Calculated properties

Task: estimate the LDA result for monoclinic C$_{6}$H$_{8}$O$_{2}$ [C2/c] (at a pressure of 8 GPa).
Answer: computed E$_{g}$ (direct) 2.248 eV

Task: estimate the SOGGA result for trigonal InTi$_{3}$Zr$_{3}$Hf [P3m1].
Answer: volume per atom 20 Å³/atom

Task: estimate the LDA result for CrTeBr [R3m].
Answer: highest spin moment of any atom 3.330 μ_B

Q: What does N12 give for SrInGaO4 [Imma] (remark: doubtful: it includes the strain energy of another functional's geometry)?
A: The ΔE$_{f}$ is -2.0 eV/atom.

Q: What does PBEsol give for tetragonal Ga$_{2}$Nb$_{2}$Fe [P4/mbm]?
A: The ΔE$_{f}$ is -0.2 eV/atom.

Q: What does PBEsol give for monoclinic ZnHg$_{3}$Cd$_{2}$S$_{6}$ [Cm] (at a pressure of 4 GPa)?
A: The volume per atom is 23 Å³/atom.

Q: What does LDA give for C2Br3N [P21/c] (at 1.5 GPa)?
A: The computed energy gap is 3.0 eV.

Q: What does LDA give for Na3LiO4 [Amm2] (remark: doubtful: it includes the strain energy of another functional's geometry)?
A: The ΔE$_{f}$ is -1.3 eV/atom.

Q: What does r²SCAN give for orthorhombic V$_{6}$ZrHfN$_{8}$ [Fmmm]?
A: The ρ is 7.447 g cm⁻³, the mean NN distance is 2.058 angstrom, the lattice constant a is 6.050 angstrom, the b lattice parameter is 8.514 angstrom, the cell parameter along the c axis is 11.90 angstrom and the average V-site bond length (6 nearest neighbors) is 2.113 angstrom.

Task: estimate the PBEsol result for CoPtNiSi₃ [Pmm2] (biaxially strained by +1% in the (100) plane).
Answer: D(E) averaged from about 0.2 eV below to about 0.2 eV above E$_{F}$ 0.547 states/eV per atom, E(ε) − E(0) 0.644 meV atom⁻¹ and average in-plane stress (tensile positive) 0.824 GPa

Task: estimate the r2SCAN+rVV10 result for trigonal MnNa$_{2}$F$_{6}$ [P$\bar{3}$1m] (↑↓↑↓ spin stacking of (11$\bar{2}$0) planes).
Answer: net magnetization 0.0 μ_B/atom

Q: What does HSE06 give for Ca2NiPdO6 [R-3] (R-3 order with 100% unlike pairs)?
A: The ΔE relative to the R3 configuration is 1.447 meV atom⁻¹.